DFT results

GeS$_{2}$ in Ibam, (001) biaxial strain, ε$_{∥}$ = +2.4%, ε$_{⊥}$ = 0 | rVV10 | directional harmonic mean hole mass ⟨1/m$_{h}$*⟩⁻¹ 1.900 m_0 | strain energy 2.357 meV atom⁻¹ | mean in-plane normal stress in the tension-positive convention 0.559 GPa
Ba$_{2}$Hf$_{7}$Se$_{16}$ in R$\bar{3}$ | PBEsol | directional harmonic mean hole mass ⟨1/m$_{h}$*⟩⁻¹ 1.014 m_0
Sc3InN4 in C2/m, -1% biaxial strain in the (001) plane | PBE | directional harmonic mean hole mass ⟨1/m$_{h}$*⟩⁻¹ 0.582 m_0 | strain energy 3.103 meV atom⁻¹ | mean in-plane normal stress in the tension-positive convention -4.064 GPa
TiSiO$_{4}$ in P$\bar{3}$m1, at 8 GPa | r2SCAN | directional harmonic mean hole mass ⟨1/m$_{h}$*⟩⁻¹ 1.113 m_0
Li$_{6}$SbBi in R$\bar{3}$m, (0001) in-plane biaxial strain of +1% | PBE | directional harmonic mean hole mass ⟨1/m$_{h}$*⟩⁻¹ 0.206 m_0 | strain energy 1.033 meV atom⁻¹ | mean in-plane normal stress in the tension-positive convention 0.873 GPa
GaAl$_{2}$As$_{3}$ in Imm2, (001) biaxial strain, ε$_{∥}$ = +3%, ε$_{⊥}$ = 0 | PBEsol | directional harmonic mean hole mass ⟨1/m$_{h}$*⟩⁻¹ 0.138 m_0 | mean in-plane normal stress in the tension-positive convention 4.257 GPa
Sn$_{3}$GeO$_{8}$ in P2, uniaxially strained by -1% along [010] | PBE (remark: doubtful) | directional harmonic mean hole mass ⟨1/m$_{h}$*⟩⁻¹ 1.183 m_0
pyrochlore AgTaO3 in Fd-3m, -1.2% biaxial strain in the (110) plane | r2SCAN (remark: doubtful) | directional harmonic mean hole mass ⟨1/m$_{h}$*⟩⁻¹ 1.143 m_0
PbY$_{2}$ZrO$_{6}$ in I$\bar{4}$2m | PBE | directional harmonic mean hole mass ⟨1/m$_{h}$*⟩⁻¹ 1.578 m_0
Sn$_{2}$SeTe in Pmn2$_{1}$ | r2SCAN | directional harmonic mean hole mass ⟨1/m$_{h}$*⟩⁻¹ 0.193 m_0
GeSc$_{2}$Se$_{2}$Te$_{2}$ in I$\bar{4}$m2, uniaxially strained by +2.25% along [100] | r2SCAN | directional harmonic mean hole mass ⟨1/m$_{h}$*⟩⁻¹ 0.436 m_0 | strain energy 4.757 meV atom⁻¹ | σ (uniaxial, tension positive) 2.514 GPa
TiSiN$_{2}$O in Cc | revPBE (remark: doubtful) | directional harmonic mean hole mass ⟨1/m$_{h}$*⟩⁻¹ 2.388 m_0
Pb3ZrHf2O9 in P4/mmm | LDA (remark: doubtful) | directional harmonic mean hole mass ⟨1/m$_{h}$*⟩⁻¹ 0.442 m_0
Sn$_{2}$CO$_{6}$ in C222 | PBE (remark: doubtful) | directional harmonic mean hole mass ⟨1/m$_{h}$*⟩⁻¹ 5.294 m_0
Sc$_{7}$InN$_{8}$ in C2/m, (010) in-plane biaxial strain of +1% | r2SCAN+D3(BJ)-ATM | directional harmonic mean hole mass ⟨1/m$_{h}$*⟩⁻¹ 0.414 m_0 | strain energy 3.401 meV atom⁻¹ | mean in-plane normal stress in the tension-positive convention 4.691 GPa
Y$_{2}$Sc$_{3}$GaN$_{6}$ in Cm | PBE | directional harmonic mean hole mass ⟨1/m$_{h}$*⟩⁻¹ 0.508 m_0
CdZn$_{4}$SSe$_{4}$ in Imm2, strained +3.6% in shear between [001] and [100] | r2SCAN | directional harmonic mean hole mass ⟨1/m$_{h}$*⟩⁻¹ 0.310 m_0 | strain energy 3.444 meV atom⁻¹ | stress in shear 1.325 GPa
In$_{3}$AlN$_{4}$ in Pm, (001) in-plane biaxial strain of -3% | PBEsol+D3(BJ) | directional harmonic mean hole mass ⟨1/m$_{h}$*⟩⁻¹ 0.213 m_0
GaAlSb$_{2}$ in Cm, strained +2.25% in shear between [100] and [010] | vdW-DF-cx | directional harmonic mean hole mass ⟨1/m$_{h}$*⟩⁻¹ 0.076 m_0
Zn$_{3}$SeTe$_{2}$ in I$\bar{4}$m2, uniaxially strained by -1.2% along [001] | mBJ | directional harmonic mean hole mass ⟨1/m$_{h}$*⟩⁻¹ 0.330 m_0
Al$_{4}$Bi$_{2}$AsSb in P$\bar{4}$2m | LDA | directional harmonic mean hole mass ⟨1/m$_{h}$*⟩⁻¹ 0.085 m_0 | G$_{H}$ 31.35 GPa | Young's modulus (Voigt–Reuss–Hill average) 79.06 GPa | C11 84.23 GPa | C12 40.85 GPa
Pb$_{3}$CdSSe$_{3}$ in R3m | PBEsol | directional harmonic mean hole mass ⟨1/m$_{h}$*⟩⁻¹ 0.200 m_0
Ba2PbP2 in Cmc21, on the lattice of Ba2PbAs2 | PBEsol (remark: doubtful: the gap is so narrow that the bands may be inverted) | directional harmonic mean hole mass ⟨1/m$_{h}$*⟩⁻¹ 0.318 m_0
Ga$_{2}$Al$_{5}$As$_{7}$ in C2, (100) in-plane biaxial strain of -3% | PBEsol | directional harmonic mean hole mass ⟨1/m$_{h}$*⟩⁻¹ 0.201 m_0 | strain energy 16.60 meV atom⁻¹ | mean in-plane normal stress in the tension-positive convention -3.915 GPa